formula  case  theory  remark  energy of adsorption before reaction, with negative values for bound states [eV]  overall reaction energy, from separated reactants to separated products [eV]
Si(110) surface with all other surface sites capped by H  reaction B2H6(g) → BH3* + BH3(g) (dissociative adsorption) at two bonded surface atoms (bare Si and bare Si), surface supercell of 1.25 nm²  r²SCAN+rVV10  not checked against measurements  -0.34  0.20